Computed values

crystal & case & functional & remark & energy relative to rutile [meV per formula unit] \\
\hline
anatase-phase TiO$_{2}$ in which 3 Sb and 1 Li replace Ti atoms in a cell of 16 formula units & lowest arrangement found, stress-free & HSE06 on r²SCAN+rVV10 geometries & the same calculation in r2SCAN+rVV10 missed its lab check; the rutile cell can't hold a distortion that may lower it; these methods wrongly put other TiO2 phases below rutile & -7.8 \\
anatase-phase TiO$_{2}$ in which 1 Er and 1 Ta replace Ti atoms in a cell of 16 formula units & lowest arrangement found, stress-free & DFT-LDA & the same calculation in r2SCAN+rVV10 missed its lab check; the rutile cell can't hold a distortion that may lower it; these methods wrongly put other TiO2 phases below rutile & -22.6 \\